AgPF6(111) surface (space group No. 225) by r2SCAN (remark: may be polar) => E_surf 0.75 J/m2
HfZrSb(001) surface (space group No. 139) by r2SCAN => work function Φ 3.20 eV
Ag6MgF12(11-20) surface (space group No. 148) by r2SCAN => work function Φ 6.69 eV
stannite-type Ag2ZnSnS4 by HSE06 => calculated minimum vertical gap between the valence and conduction bands 1.34 eV, calculated SOC-corrected band gap 1.33 eV
PtIn6Ga2O8 (space group No. 225) by derived from r2SCAN and from the RPA on formation and cohesion (on r2SCAN's orbitals) => ΔEf(RPA) − ΔEf(DFT) -0.01 eV per atom
Ba2SnS4 (space group P21/c) by r2SCAN+rVV10 => net magnetization 0.00 Bohr magnetons per atom
NaCuS2(031) surface (space group No. 58) by r2SCAN => E_surf 0.26 J/m2
InBi (space group No. 129) by r2SCAN => volumetric mass density 8.50 g/cm^3, energy relative to the most stable decomposition products 59 meV/atom, crystal binding energy relative to isolated atoms 2.37 eV per atom, electronic density of states at the Fermi level N(EF) 0.25 per eV per atom
MnCo3Ga2 (space group Cmmm) by r2SCAN => average volume per atom 11.8 Å³/atom
CdBe2Se3 (space group No. 36) by r2SCAN+rVV10 => net magnetization 0.00 Bohr magnetons per atom
ZnTe (space group No. 216) by HSE06 => calculated minimum vertical gap between the valence and conduction bands 2.32 eV, calculated SOC-corrected band gap 2.02 eV; vs experimental value: band gap 2.25 eV (zinc blende), band gap 2.26 eV (bulk)
AgMgGaTe3 (space group No. 8) by r2SCAN => bulk modulus K 42 GPa
NaMgBO3 (space group No. 15) by HSE06 => calculated electronic band gap 5.66 eV
V6GeP(211) surface (space group No. 200) by r2SCAN => work function Φ 3.95 eV
SrMgF4 (space group No. 36) by an optimally tuned hybrid (PBE-based, with a spin-orbit correction) => calculated difference between the minimum direct gap and the fundamental gap with the optimally tuned hybrid functional 0.01 eV
BaAl2Ge2 (space group No. 164) by r2SCAN => volumetric mass density 4.50 g/cm^3, energy relative to the most stable decomposition products 17 meV/atom, crystal binding energy relative to isolated atoms 3.87 eV per atom, electronic density of states at the Fermi level N(EF) 0.07 per eV per atom